Simulation summary

1. C_i in an m-HfO₂(010) stack with TiN(001) electrodes on both sides, interface 1, 2.1 Å from the electrode's surface plane, 9.4×10¹³ /cm²: hybrid DFT (HSE06) (remark: one site in one model; the defect moves or rebonds away from this site; includes another atom's leaving its site; includes a wider rearrangement of the stack; only its sign was checked against measurements) shift of the electron barrier (positive if the effective work function rises) 1.00 eV